DFT results

Calculations on layered perovskite Sr3Ti2O7 (Ruddlesden-Popper) with 1 K in place of Sr and 1 Ta in place of Ti for every 2 formula units (lowest arrangement found, stress-free, space group Amm2) with DD-PBE0 on r2SCAN+rVV10 geometries (remark: not checked against measurements) yield a computed band gap Eg of 3.7 eV.
Calculations on the 8-formula-unit SrTiO3 perovskite supercell with 4 Ca substituted for Sr (one quasi-random cell, (001) film clamped to the lattice of LaNiO3, space group Pm) with DFT (PBEsol) (remark: not checked against measurements; for one orientation of the dopants) yield a computed band gap Eg of 2.2 eV.
Calculations on perovskite-structured CaTiO3 ((111) film at +2% biaxial strain, space group Pc) with HSE06 on r2SCAN+rVV10 geometries (remark: not checked against measurements) yield a computed band gap Eg of 4.1 eV.
With r2SCAN+rVV10, we obtain for the P21/c monoclinic phase of Hf0.5Zr0.5O2 with Gd dopants at 12.5% of cation sites and charge-neutralizing O vacancies at 3.12% of sites (in-plane cell vectors of the polar phase's (001) plane scaled by -2% biaxial strain, own orientation of lowest energy, one special quasi-random Hf14Zr14Gd4O62 cell) (remark: not checked against measurements; 4f levels left out) a computed band gap Eg (counting any defect levels) of 4.2 eV.
With DFT (PBEsol), we obtain for Be-doped anatase TiO2 (1 Be substituting for Ti and 1 interstitial Be per 8 formula units) (most stable configuration found, fully relaxed cell, P1 symmetry) (remark: not checked against measurements) a computed band gap Eg of 2.0 eV.
With DFT-LDA, we obtain for polar orthorhombic (Pca21) Hf0.5Zr0.5O2 with Si on 6.25% of the cation sites ((111) film at 0% biaxial strain, one quasi-random Hf15Zr15Si2O64 cell) (remark: not checked against measurements) a computed band gap Eg (counting any defect levels) of 3.9 eV.
Calculations on wurtzite GaN with 12.5% Be and 12.5% Hf on the cation sublattice (relaxed lattice parameters and positions (zero stress), one Ga36Be6Hf6N48 SQS, no configurational averaging) with r2SCAN+rVV10 (remark: the same calculation in HSE06 missed its lab check) yield a computed band gap Eg (counting any defect levels) of 2.4 eV.
With DFT (PBEsol), we obtain for wurtzite ZnO with Li on 4.17% of the cation sites and Y on 4.17% of the cation sites (stress-free, one quasi-random Zn44Li2Y2O48 cell) (remark: the same calculation in HSE06 missed its lab check) a computed band gap Eg (counting any defect levels) of 0.9 eV.
Calculations on wurtzite-type Al0.67Sc0.33N with lanthanum substituted on 8.33% of the cation sites ((0001)-oriented film at +2% biaxial strain, single Al28Sc16La4N48 special quasirandom structure, lowest unconstrained polarization-switching path found for 48 formula units) with HSE06 on r2SCAN+rVV10 geometries yield a computed band gap Eg (at the transition state) of 3.4 eV.
With HSE06 on r2SCAN+rVV10 geometries, we obtain for the antipolar Pbca phase of Hf0.5Zr0.5O2 with 6.25% Ge substitution on the cation sublattice (in-plane cell vectors of the polar phase's (111) plane scaled by +1% biaxial strain, own orientation of lowest energy, one special quasi-random Hf15Zr15Ge2O64 cell) (remark: not checked against measurements) a computed band gap Eg (counting any defect levels) of 5.0 eV.
With HSE06 on r2SCAN+rVV10 geometries, we obtain for rutile TiO2 with 2 Y for Ti and 2 F for O in 8 formula units (lowest arrangement found, stress-free, space group P1) (remark: not checked against measurements; the rutile cell is partly reconstructed) a computed band gap Eg of 4.3 eV.
Calculations on a bilayer of α-In2Se3 (fourfold side down) on α-In2Se3 (fourfold side up) in AcBbA BcCaB stacking (under a vertical pressure of 0.5 GPa, sites lettered from the bottom, anions in capitals) with optB86b-vdW (remark: not checked against measurements; a layer's own planes slip at some shifts, so it may keep its form only by symmetry) yield a computed band gap Eg of 0.5 eV.
With HSE06 on r2SCAN+rVV10 geometries, we obtain for wurtzite AlN with 16.7% Mg and 8.33% Ta on the cation sublattice ((0001)-oriented film at -2% biaxial strain, single Al36Mg8Ta4N48 special quasirandom structure, lowest unconstrained polarization-switching path found for 48 formula units) a computed band gap Eg (at the transition state) of 2.9 eV.
With DFT-LDA, we obtain for perovskite SrTiO3 with 1 Hf for Ti in 4 formula units (stress-free, space group P1) (remark: not checked against measurements; its symmetry isn't settled) a computed band gap Eg of 2.1 eV.
With HSE06 on r2SCAN+rVV10 geometries, we obtain for (Mg, Hf) co-doped layered hexagonal GaN with 16.7% Mg and 16.7% Hf on the cation sites, layers held flat (relaxed lattice parameters and positions (zero stress), one Ga32Mg8Hf8N48 SQS, no configurational averaging) (remark: this method missed its lab check) a computed band gap Eg (counting any defect levels) of 2.6 eV.
Calculations on tetragonal (P42/nmc) ZrO2:Ba with Ba at a cation-site fraction of 6.25% and compensating V_O at an O-site fraction of 3.12% (in-plane cell vectors of the polar phase's (001) plane scaled by 0% biaxial strain, own orientation of lowest energy, one special quasi-random Zr30Ba2O62 cell) with r2SCAN meta-GGA (remark: not checked against measurements; the tetragonal cell is distorted, and is tetragonal only on average) yield a computed band gap Eg (counting any defect levels) of 4.1 eV.
Calculations on Pca2₁ Hf0.5Zr0.5O2 with 6.25% Ti on the cation sites ((111)-oriented film at 0% epitaxial strain, biaxial, one Hf15Zr15Ti2O64 special quasirandom structure, uniform switching through the Pbcm phase, oxygen ions passing through the cation planes) with HSE06 on r2SCAN+rVV10 geometries yield a computed band gap Eg (at the transition state) of 4.7 eV.
With DFT-LDA, we obtain for tetragonal (P42/nmc) ZrO2 co-doped with Gd on 6.25% and Ce on 3.12% of the cation sites, with compensating vacancies on 1.56% of the O sites (relaxed lattice parameters and positions (zero stress), one Zr29Gd2CeO63 SQS, no configurational averaging) (remark: not checked against measurements; 4f levels left out) a computed band gap Eg (counting any defect levels) of 2.3 eV.
Calculations on Ruddlesden-Popper Sr3Ti2O7 ((001) film at +0.5% biaxial strain, space group I4/mmm) with HSE06 on r2SCAN+rVV10 geometries (remark: not checked against measurements) yield a computed band gap Eg of 3.4 eV.
With HSE06 on r2SCAN+rVV10 geometries, we obtain for La,F-codoped polar orthorhombic Hf0.5Zr0.5O2 (Pca2₁) with La on 6.25% of cation sites and F on 3.12% of anion sites (zero pressure, single Hf15Zr15La2O62F2 SQS realization, uniform (no nucleation or domain walls) switching via Pbcm with through-plane O displacement past the cations) a computed band gap Eg (at the transition state) of 5.5 eV.
With HSE06 on r2SCAN+rVV10 geometries, we obtain for wurtzite GaN with 8.33% Zn and 4.17% Ta on the cation sublattice (zero stress, single Ga42Zn4Ta2N48 SQS, homogeneous polarization switching via the nonpolar h-BN-like phase) a computed band gap Eg (at the transition state) of 2.6 eV.
With DD-PBE0 on r2SCAN+rVV10 geometries, we obtain for rutile TiO2 with 1 Ga for Ti and 1 interstitial Li in 8 formula units (lowest arrangement found, stress-free, space group P-1) (remark: not checked against measurements) a computed band gap Eg of 3.4 eV.
With HSE06 on r2SCAN+rVV10 geometries, we obtain for a rutile cell of 8 TiO2 formula units in which 1 Al and 1 Ta occupy Ti sites ((101) film strained to lattice-match IrO2, minimum-energy configuration among those sampled, P1 space group) (remark: not checked against measurements; for one orientation of the dopants) a computed band gap Eg of 3.6 eV.
Calculations on La,Ga-codoped polar orthorhombic (Pca2_1) ZrO2 with La on 3.12% and Ga on 3.12% of the cation sites and compensating vacancies on 1.56% of the O sites (relaxed lattice parameters and positions (zero stress), one Zr30LaGaO63 SQS, no configurational averaging) with r2SCAN meta-GGA (remark: not checked against measurements) yield a computed band gap Eg (counting any defect levels) of 3.9 eV.
Calculations on Al,Si-codoped polar orthorhombic (Pca2_1) HfO2 with Al on 6.25% and Si on 3.12% of the cation sites and compensating vacancies on 1.56% of the O sites (relaxed lattice parameters and positions (zero stress), one Hf29Al2SiO63 SQS, no configurational averaging) with HSE06 hybrid DFT (remark: not checked against measurements; the polar phase is strongly distorted) yield a computed band gap Eg (counting any defect levels) of 5.5 eV.
With HSE06 hybrid DFT, we obtain for m-phase Hf0.5Zr0.5O2 (P21/c) containing scandium at 12.5% and niobium at 12.5% of all cations (relaxed lattice parameters and positions (zero stress), one Hf12Zr12Sc4Nb4O64 SQS, no configurational averaging) (remark: not checked against measurements) a computed band gap Eg (counting any defect levels) of 4.5 eV.
With r2SCAN meta-GGA, we obtain for wurtzite GaN with 8.33% Mg and 8.33% Ti on the cation sublattice ((0001)-oriented film at 0% biaxial strain, single Ga40Mg4Ti4N48 special quasirandom structure) (remark: the same calculation in HSE06 missed its lab check) a computed band gap Eg (counting any defect levels) of 2.1 eV.
With r2SCAN+rVV10, we obtain for non-polar orthorhombic (Pbcn) HfO2 with Si on 12.5% of the cation sites, with the dopants filling adjacent cation planes in turn, normal to the polar phase's a axis (stress-free, Hf28Si4O64 cell) (remark: not checked against measurements) a computed band gap Eg (counting any defect levels) of 4.8 eV.
Calculations on antipolar orthorhombic HfO2 (Pbca) with 6.25% of the cations replaced by V and 3.12% of the anions by N (relaxed lattice parameters and positions (zero stress), one Hf30V2O62N2 SQS, no configurational averaging) with HSE06 on r2SCAN+rVV10 geometries (remark: not checked against measurements) yield a computed band gap Eg (counting any defect levels) of 3.9 eV.
Calculations on MoCl3 (No. 15) with r2SCAN+rVV10//rev-vdW-DF2 (remark: open d shells are described poorly without a U; on a k-mesh that can miss the band edges) yield a computed band gap Eg of 2.1 eV.
With HSE06 hybrid DFT, we obtain for wurtzite AlN with 4.17% Zn and 4.17% Sn on the cation sublattice (relaxed lattice parameters and positions (zero stress), one Al44Zn2Sn2N48 SQS, no configurational averaging) (remark: this method missed its lab check) a computed band gap Eg (counting any defect levels) of 4.5 eV.
Calculations on La,Ge-codoped polar orthorhombic (Pca2_1) Hf0.5Zr0.5O2 with La on 12.5% and Ge on 6.25% of the cation sites and compensating vacancies on 3.12% of the O sites (stress-free, single Hf13Zr13La4Ge2O62 special quasirandom structure, lowest-barrier path found without constraints for polarization reversal in 32 formula units) with HSE06 on r2SCAN+rVV10 geometries yield a computed band gap Eg (at the transition state) of 5.1 eV.